Computed values

Task: estimate the HISS result for Mg_Ga-H complex near the a-Al2O3/a-InGaZnO4 interface (within non-crystalline InGaZnO4, 2.3 Å from interface no. 1) (remark: one site in one model; not checked against measurements).
Answer: energy required to remove the H atom to a free neutral atom at fixed defect charge 0 5.33 eV and E_bind of H (isolated-atom reference, positive = stable against loss of the atom), EF at the amorphous InGaZnO4 CBM 3.40 eV

Task: estimate the HISS result for H-decorated O vacancy near the interface of amorphous HfO2 on amorphous InGa3Zn2O8 (within non-crystalline InGa3Zn2O8, 2.5 Å from interface no. 1) (remark: one site in one model; the passivant doesn't stay bonded at the defect; includes a wider rearrangement of the stack; not checked against measurements).
Answer: E_bind of H (isolated-atom reference, positive = stable against loss of the atom), EF at the amorphous InGa3Zn2O8 CBM 2.19 eV

Task: estimate the HSE06 hybrid DFT result for H-decorated O vacancy near the interface of amorphous Al2O3 on amorphous In3GaZn2O8 (within non-crystalline Al2O3, 0.4 Å from interface no. 1) (remark: one site in one model; a lower structure may be missing; the passivant doesn't stay bonded at the defect; includes a wider rearrangement of the stack; its depth differs with its charge; not checked against measurements).
Answer: Eb(H) at EF = EV of a-In3GaZn2O8 (vs. free H atom, Eb > 0 means bound) 5.04 eV, binding energy of H relative to a free H atom (positive if bound), Fermi level at midgap of amorphous In3GaZn2O8 3.91 eV and E_bind of H (isolated-atom reference, positive = stable against loss of the atom), EF at the amorphous In3GaZn2O8 CBM 2.78 eV

Task: estimate the HISS result for H-decorated O vacancy near the interface of amorphous HfO2 on amorphous In2O3 (within non-crystalline In2O3, 0.6 Å from interface no. 1) (remark: one site in one model; the passivant doesn't stay bonded at the defect; not checked against measurements).
Answer: energy required to remove the H atom to a free neutral atom at fixed defect charge +1 4.28 eV

Q: What does HSE06 hybrid DFT give for Sn on Ga's site with added H near the interface of amorphous Al2O3 on amorphous InGa3Zn2O8 (2.2 Å into the amorphous InGa3Zn2O8 from interface 1) (remark: one site in one model; not checked against measurements)?
A: The Eb(H) at EF = EV of a-InGa3Zn2O8 (vs. free H atom, Eb > 0 means bound) is 5.34 eV, the binding energy of H relative to a free H atom (positive if bound), Fermi level at midgap of amorphous InGa3Zn2O8 is 3.91 eV and the E_bind of H (isolated-atom reference, positive = stable against loss of the atom), EF at the amorphous InGa3Zn2O8 CBM is 2.48 eV.

Q: What does HISS give for an O vacancy with added H near the interface of amorphous Al2O3 on bixbyite In2O3(001) (2.4 Å into the bixbyite In2O3 from interface 1) (remark: one site in one model; not checked against measurements)?
A: The energy required to remove the H atom to a free neutral atom at fixed defect charge +1 is 3.13 eV and the energy gain on capture of a neutral H atom from vacuum (Fermi level at the CBM of In2O3 in the bixbyite structure, positive if exothermic) is 2.94 eV.

Task: estimate the HSE06 hybrid DFT result for an O vacancy with added H near the interface of amorphous SiO2 on amorphous InGaZnO4 (model 2) (3.2 Å into the amorphous InGaZnO4 from interface 1) (remark: one site in one model; the passivant doesn't stay bonded at the defect; includes a wider rearrangement of the stack; an unsure charge correction; not checked against measurements).
Answer: E_bind of H (isolated-atom reference, positive = stable against loss of the atom), EF at the amorphous InGaZnO4 CBM 3.53 eV

Task: estimate the HSE06 hybrid DFT result for a near-interfacial Si DB (three back bonds to C) with added H in a stack of SiO2 on (1-100)-face 4H-SiC (site 0.4 Å into 4H-SiC from slab interface 2) (remark: one site in one model; a nearby site is lower; a lower state of another sort isn't counted; a lower structure may be missing; this method missed its lab check).
Answer: energy required to remove the H atom to a free neutral atom at fixed defect charge 0 3.77 eV

Task: estimate the HISS result for the O-centered Al₂O dangling bond near the monolayer WSe2–amorphous Al2O3 interface after H addition (within non-crystalline Al2O3, 1.5 Å from interface no. 1) (remark: one site in one model; a lower structure may be missing; not checked against measurements).
Answer: binding energy (positive if bound) relative to a free H atom (Fermi level at the VBM of monolayer WSe2) 3.73 eV, binding energy (positive if bound) relative to a free H atom (Fermi level at mid-gap of monolayer WSe2) 2.82 eV and binding energy (positive if bound) relative to a free H atom (Fermi level at the CBM of monolayer WSe2) 1.91 eV

Q: What does HSE06 hybrid DFT give for Sn on In's site with added H near the interface of amorphous HfO2 on amorphous In3GaZn2O8 (1.5 Å into the amorphous In3GaZn2O8 from interface 1) (remark: one site in one model; not checked against measurements)?
A: The energy required to remove the H atom to a free neutral atom at fixed defect charge +1 is 2.40 eV, the Eb(H) at EF = EV of a-In3GaZn2O8 (vs. free H atom, Eb > 0 means bound) is 5.14 eV, the binding energy of H relative to a free H atom (positive if bound), Fermi level at midgap of amorphous In3GaZn2O8 is 4.01 eV and the E_bind of H (isolated-atom reference, positive = stable against loss of the atom), EF at the amorphous In3GaZn2O8 CBM is 2.87 eV.

Task: estimate the r2SCAN meta-GGA result for a Si dangling bond (backed by three Si) with added H near the interface of SiO2 on Si(001) (model 3) (Si side of interface 2, d = 0.9 Å) (remark: one site in one model; a lower structure may be missing; the same calculation in HSE06 missed its lab check).
Answer: energy required to remove the H atom to a free neutral atom at fixed defect charge 0 3.39 eV, E_bind (isolated H atom reference, EF = E_VBM(Si), > 0 if bound) 3.39 eV, binding energy Eb with respect to a free H atom (EF at Si mid-gap, Eb > 0 if bound) 3.39 eV and E_bind (isolated H atom reference, EF = E_CBM(Si), > 0 if bound) 3.30 eV